Computed values

ordered Ba0.5Ca0.5Ga2O4 (Imm2, orthorhombic) (at 20 gigapascals) was studied in r2SCAN+D3(BJ)-ATM, where its mean clamped-ion dielectric constant equals 3.439 and its zero-frequency electronic refractive index (directional average) equals 1.855.
Within DFT (LDA), KTiF2BrCl (I4/mmm) (remark: doubtful: it includes the strain energy of another functional's geometry) is found to have a formation energy per atom of -2.8 eV/atom.
Within hybrid DFT (HSE06), Pb3SnS4 (R-3m) is found to have a theoretical minimum vertical band gap of 0.531 eV.
Within MN15-L, Hf2CrN (Immm) is found to have a magnetic moment of 0.6 μB per atom.
TiW3CN3 (P-6m2, hexagonal) was studied in HSE12, where its mean density of states in a window of roughly ±0.2 eV centred on EF equals 0.173 states/eV per atom.
VAg4 (C2/m, monoclinic) was studied in DFT (LDA), where its magnetic moment equals 0.0 μB per atom.
Within vdW-DF-cx, Pt5In (P-62m, hexagonal) (under biaxial strain of +1.6% in the (0001) plane, other dimensions fixed) is found to have a mean density of states in a window of roughly ±0.2 eV centred on EF of 1.129 states/eV per atom, an energy difference ΔE with respect to the unstrained lattice of 12.11 meV atom⁻¹ and an average in-plane stress (tensile positive) of 7.272 GPa.
NaAlS2 (R3m, rhombohedral) was studied in DFT-PBEsol, where its formation energy per atom equals -1.2 eV/atom.